First-principles data

Cu2S2Se2SiZn in Fmm2, orthorhombic, at 300 K / r2SCAN / lattice thermal conductivity κ_L in the a direction: 5.7 W m-1 K-1 / phonon thermal conductivity along b: 6.7 W m-1 K-1 / κ_lat (c axis): 5.7 W m-1 K-1
CaYBiSe4 in P2/m / r²SCAN+rVV10 (remark: without LO-TO splitting) / highest Γ-point phonon frequency: 217 cm-1
intermetallic Sr2PdAu3Al4 in P-4m2, tetragonal / r2SCAN / ⟨v_F²⟩^(1/2): 0.65 ×10⁶ m/s / logarithmic average phonon frequency ω_log: 10 meV / coupling-weighted RMS phonon energy: 17 meV / product λ⟨ω²⟩ of electron-phonon coupling strength and mean-square phonon energy: 140 meV² / energy below which phonons contribute 50% of the EPC constant λ: 8.9 meV / maximum phonon energy: 36 meV
strontium terbium rhodium oxide Sr3TbRhO6 in R-3c, rhombohedral / r2SCAN / phonon free energy at 50 K: 53 meV atom⁻¹ / phonon free energy at 100 K: 51 meV atom⁻¹ / phonon free energy at 200 K: 40 meV atom⁻¹ / phonon free energy at 298 K: 20 meV atom⁻¹ / phonon free energy at 600 K: -80 meV atom⁻¹ / phonon free energy at 1000 K: -269 meV atom⁻¹